Simulation summary

compound & case & functional & remark & wavenumber of the stiffest harmonic H mode [cm^-1] & Bader charge of the hydrogen atom [e] \\
\hline
H_O (one H on an O site) in amorphous InGaZnO4 & charge +1, H coordinated by Ga at 1.66 Å and Zn at 1.86 Å, nearest-neighbour O of H at 2.74 Å & DFT (r2SCAN) & a learned potential made the glass; this method's wavenumbers just missed their lab check & 1489 & -0.46 \\